First-principles data

MACE-MPA-0 (machine-learned potential) run on HfV5CN5 (space group #156) finished: Hill shear modulus = 114.5 GPa, aggregate Young's modulus Y (VRH) = 301.6 GPa, elastic stiffness constant C11 = 405.1 GPa, elastic stiffness constant C12 = 155.0 GPa, elastic stiffness constant C13 = 222.5 GPa, elastic stiffness constant C33 = 497.9 GPa